{"formula": "Cl₂I₄Rb₂Zr", "sg": "C2/m", "case": "(001) slab, 6.4 Å film", "xc": "PBEsol", "ionization potential [eV]": 5.9}
{"formula": "cesium aluminum telluride (CsAlTe₂)", "sg": "I4/mcm", "case": "(100) slab, 4.5 Å film", "xc": "r²SCAN", "ionization potential [eV]": 5.2}
{"formula": "cesium manganese bismuth chloride (CsMnBiCl₆)", "sg": "P312", "case": "(112̄0) slab, 6.8 Å film", "xc": "r²SCAN", "ionization potential [eV]": 6.9}
{"formula": "silver aluminum ditelluride", "case": "(010)-oriented film, about 9 Å thick ({110} on the underlying cubic axes), with Se for the outermost Te", "xc": "HSE06", "ionization potential [eV]": 6.0}
{"formula": "weissbergite (thallium antimony disulfide)", "sg": "P1̄", "case": "(100) slab, 8.6 Å film", "xc": "HSE06", "ionization potential [eV]": 5.4}
{"formula": "SrCu2Se2", "sg": "P-3m1", "case": "(11-20) surface, 4.1 Å film", "xc": "rev-vdW-DF2", "ionization potential [eV]": 4.0}
{"formula": "magnesium cadmium zinc selenide (MgCdZn₂Se₄)", "sg": "Cm", "case": "(010) slab, 4.1 Å film", "xc": "PBEsol", "ionization potential [eV]": 5.9}
{"formula": "HgGa2Se2", "case": "(010) film, about 9 Å thick ({11-20} on the underlying hexagonal axes)", "xc": "LDA", "ionization potential [eV]": 5.1}
{"formula": "zirconium(II) iodide", "case": "two-dimensional crystal", "xc": "vdW-DF2", "ionization potential [eV]": 4.5}
{"formula": "barium cadmium oxide (BaCdO₂)", "sg": "Pnma", "case": "(001) slab, 6.0 Å film", "xc": "r²SCAN", "ionization potential [eV]": 5.4}
{"formula": "ordered Sr₀.₂Ca₀.₈O", "sg": "C2/m", "case": "(010) slab, 6.8 Å film", "xc": "PBEsol", "ionization potential [eV]": 3.6}
{"formula": "CoS2O6F2", "sg": "P-3", "case": "sheet, 1 layer", "xc": "rVV10", "ionization potential [eV]": 6.6}